DFT results

- rhombohedral CN$_3$Zr$_6$ (R3), +1.5% [0001] uniaxial strain: DFT (PBE) avg. transverse strain ε$_T$ -0.364 %
- trigonal ordered Mg$_{0.2}$Zn$_{0.8}$O (P3m1), +1% [1$\bar{1}$00] uniaxial strain: DFT (PBEsol) avg. transverse strain ε$_T$ -0.360 %
- trigonal ordered Ga$_{0.75}$Al$_{0.25}$As (P3m1), +3.6% [0001] uniaxial strain: DFT (r2SCAN) avg. transverse strain ε$_T$ -0.502 %
- rhombohedral BiSbSe$_4$Sn (R3m), -2% [0001] uniaxial strain: DFT (r2SCAN) avg. transverse strain ε$_T$ 0.639 %
- tetragonal Cu$_2$LaSn$_2$ (P4/nmm), +4.5% [001] uniaxial strain: DFT (r2SCAN) avg. transverse strain ε$_T$ -1.451 %
- rhombohedral ordered AlP$_{0.5}$As$_{0.5}$ (R3m), -1% [1$\bar{1}$00] uniaxial strain: DFT (PBEsol) avg. transverse strain ε$_T$ 0.264 %
- CdSnPAs (R3m), -2.4% uniaxial strain along [0001]: DFT (PBEsol) avg. transverse strain ε$_T$ 0.673 %
- trigonal CIn$_2$NTi$_4$ (P$\bar{3}$m1), -1.5% [11$\bar{2}$0] uniaxial strain: DFT (PBEsol) avg. transverse strain ε$_T$ 0.330 %
- Hg3In2S6 (P3m1), +1% uniaxial strain along [11-20]: rev-vdW-DF2 avg. transverse strain ε$_T$ -0.443 %
- CoPd (P3m1), +1.5% uniaxial strain along [1-100]: DFT (PBEsol) avg. transverse strain ε$_T$ -0.436 %
- rhombohedral AlAs$_4$Ga$_6$P$_3$ (R3m), +3% [11$\bar{2}$0] uniaxial strain: DFT (PBEsol) avg. transverse strain ε$_T$ -0.699 %
- Ba2ZrTiO6 (P4/mmm), +1% uniaxial strain along [110]: DFT (LDA) avg. transverse strain ε$_T$ -0.245 %
- rutile SnO2 (P42/mnm), -1% uniaxial strain along [001]: DFT (PBEsol) avg. transverse strain ε$_T$ 0.367 %
- tetragonal Cl$_2$MgNa$_4$Te$_2$ (I4/mmm), -0.75% [110] uniaxial strain: DFT (PBE) avg. transverse strain ε$_T$ 0.236 %
- orthorhombic HgSeSnTe (Pmm2), +4.5% [010] uniaxial strain: DFT (r2SCAN) avg. transverse strain ε$_T$ -1.623 %
- GeSi13 (R3m), -1% uniaxial strain along [1-100]: DFT (PBE) avg. transverse strain ε$_T$ 0.202 %